DFT results

Crystal	Space group	System	Method	Result
AuSbTe$_2$	Cmmm	neutral $\mathrm{Sb_{Te}}$ defect, 32-atom cell	hybrid DFT (HSE06)	density of states within about 0.4 eV of the Fermi level 0.399 states/eV per atom
Fe$_9$Ge	C2/m	-	HSE12s	calculated band gap 0.00 eV
Al$_5$Ni$_2$CoRu$_2$	P4mm	(110) facet, 8.3 Å film	HSEsol	calculated band gap 0.00 eV
Sr2PtAuN	P4/mmm	neutral Sr vacancy, 30-atom cell, from the pure elements	DFT-PBEsol	defect formation energy 2.71 eV